Calculated properties

An O atom (bonded to 3 In and 1 Zn at 2.08 to 2.37 Å) in underdense amorphous InGaZnO4 of density 5.24 g/cm³ (undefected host, quenched structure no. 5) was studied in LAK on r2SCAN geometries (remark: such values missed their lab check; a learned potential made the glass), where its oxygen-17 quadrupolar coupling C_Q equals 3.77 MHz.